DFT results

r2SCAN run on InAl2P3 (I-4m2, tetragonal), (001)-plane biaxial strain: +2%, cell clamped out of plane finished: E(ε) − E(0) = 9.864 meV atom⁻¹, mean in-plane stress (negative in compression) = 3.456 GPa
PET-OMat-S+D3(BJ) (machine-learned potential) run on CaSnO3 (Cmcm, orthorhombic), uniaxially strained by -2% along [100] finished: E(ε) − E(0) = 5.049 meV atom⁻¹, uniaxial stress (tension positive) = -6.662 GPa
MACE-MPA-0 (machine-learned potential) run on Fe2CoNiPd4P4 (I-42m, tetragonal), +4.5% shear, axes [100] and [001] finished: E(ε) − E(0) = 4.198 meV atom⁻¹, shear stress = 2.315 GPa
PBEsol run on MgTe (F-43m), -2% uniaxial strain along [110] finished: E(ε) − E(0) = 1.449 meV atom⁻¹, uniaxial stress (tension positive) = -0.695 GPa
mBEEF run on ordered In0.25Ga0.25Al0.5N (I-42m, tetragonal), (001) in-plane biaxial strain of -1.2% finished: E(ε) − E(0) = 3.667 meV atom⁻¹, mean in-plane stress (negative in compression) = -3.479 GPa
r2SCAN run on Al4CO4 (Cmc21, orthorhombic), (001) in-plane biaxial strain of -0.5% finished: E(ε) − E(0) = 0.502 meV atom⁻¹, mean in-plane stress (negative in compression) = -1.304 GPa
r2SCAN run on Te2SeSO8 (Cm, monoclinic), (010) in-plane biaxial strain of +2% finished: E(ε) − E(0) = 2.416 meV atom⁻¹, mean in-plane stress (negative in compression) = 1.185 GPa
r2SCAN run on AgSnGaF6 (P3, trigonal), (0001)-plane biaxial strain: +3%, cell clamped out of plane finished: E(ε) − E(0) = 8.358 meV atom⁻¹, mean in-plane stress (negative in compression) = 3.043 GPa